DFT results

## orthorhombic Co6Zn3Si2Ge (space group #65), +2% isotropic strain within the (001) plane
HSE12 results
density of states N(E) averaged over approximately E_F ± 0.4 eV: 0.285 states/eV per atom
ΔE vs. the undeformed cell: 9.395 meV atom⁻¹
average in-plane normal stress (+ tensile, − compressive): 6.835 GPa

## tetragonal BaNaN (space group #107)
SevenNet-l3i5 (machine-learned potential) results
mean atomic volume: 21.9 Å^3/atom